Calculated properties

| Crystal | Symmetry | Method | Calculated electronic band gap [eV] |
|---|---|---|---|
| K5U2O4F9 | C2/c | HSE06 | 5.2 |
| CsNaZnTe2 | C2/c | HSE06 | 2.7 |
| BiSbAs2 | R3m | HSE06 | 0.0 |
| MgCo3P8O24 | C2 | HSE06 | 5.0 |